Simulation summary

According to spin-polarised G0W0@r2SCAN+U (with PBEsol+U's spin-orbit coupling added), MgMo2O4 (Fd-3m) (start: r²SCAN+U) has a G0W0(r2SCAN+U) quasiparticle gap including SOC of 3.29 eV, a spin splitting of the conduction band edge (G0W0 on r2SCAN+U with SOC) of 0.00 eV and a lowest unoccupied d level relative to the conduction band minimum from G₀W₀ on top of r²SCAN+U including spin-orbit coupling of 0.00 eV.